Computed values

BGO [I4̄3d], Si dopant on a Bi site (Si_Bi), 1 out of 8
functional: MACE-MPA-0 (machine-learned potential)
substitution energy: -0.9 eV

Sc₄BiSe₃ [Pmmm], neutral Bi antisite on the Se site (Bi_Se) (site 1 of 2), 32 atoms per supercell
functional: DFT-PBEsol
density of states within about 0.4 eV of the Fermi level: 0.532 states/eV per atom